compound & symmetry & case & theory & remark & result \\
\hline
Cs$_4$RuO$_4$ & - & film, in (010) orientation,, thickness ≈ 13 Å, indices referred to the ordered cell, S substituted for the outermost O & r²SCAN & - & density of states within about 0.2 eV of the Fermi level 0.298 states/eV per atom; spin polarisation near the Fermi level -2.28 % \\
(11$\bar{2}$0) rhombohedral AlB$_3$As$_4$ surface & R3m, no. 160 & 5.2-Å-thick slab & r2SCAN+SOC & - & density of states within about 0.2 eV of the Fermi level 0.327 states/eV per atom \\
Mn3Ga2Al & Cmmm & (100) surface, 7.6 Å film & HISS & doubtful & density of states within about 0.2 eV of the Fermi level 0.276 states/eV per atom; spin polarisation near the Fermi level -11.69 % \\
Hf$_4$C$_3$N & - & film, in (110) orientation,, ~11 Å slab cut parallel to the {100} planes of the cubic parent structure & r²SCAN & - & density of states within about 0.2 eV of the Fermi level 0.147 states/eV per atom \\
BaMgAg & - & film, in (001) orientation,, thickness ≈ 9 Å, indices referred to the ordered cell & HSE & - & density of states within about 0.2 eV of the Fermi level 0.624 states/eV per atom \\
trigonal AgAuCuSn & P3m1, no. 156 & - & GGA-PBEsol & - & density of states within about 0.2 eV of the Fermi level 0.385 states/eV per atom; mean Fermi velocity 9.186 10⁵ m/s \\
TiNbGe & P-62m & (10-10) surface, 17.8 Å film & HSE & - & density of states within about 0.2 eV of the Fermi level 0.356 states/eV per atom \\
ScZnIn & P-62m & - & MS1 & - & density of states within about 0.2 eV of the Fermi level 0.650 states/eV per atom \\
orthorhombic Sn$_2$S$_3$Te & Pmc2$_1$, no. 26 & two-dimensional crystal, N = 2 layers & rVV10 & - & density of states within about 0.2 eV of the Fermi level 0.219 states/eV per atom \\
YNiZnSi2 & I-4m2 & (100) surface, 5.9 Å film & GGA-PBEsol & - & density of states within about 0.2 eV of the Fermi level 0.609 states/eV per atom \\
Zr$_2$Sn & - & film, in (100) orientation,, thickness ≈ 8 Å, Pb substituted for the outermost Sn & LDA & - & density of states within about 0.2 eV of the Fermi level 1.311 states/eV per atom \\
trigonal Sc$_2$C (discandium carbide) & P$\bar{3}$m1, no. 164 & (11$\bar{2}$0) surface plane, 8.2-Å-thick slab & SOGGA & - & density of states within about 0.2 eV of the Fermi level 0.845 states/eV per atom \\